First-principles data

crystal  system  functional  remark  energy (enthalpy) relative to AcBbA BcCaB stacking [meV per unit cell]  d_int (distance between the layers' facing atomic planes) [Å]
bilayer of α-In2Se3-type In2S3 (fourfold side down) on α-In2Se3-type In2S3 (fourfold side up) in AcBbA AbBcA stacking  P = 2 GPa along the layer normal, ABC notation starting at the bottom, uppercase for anion sites  DFT (LDA)  not checked against measurements; a layer's own planes slip at some shifts, so it may keep its form only by symmetry  202.01  3.339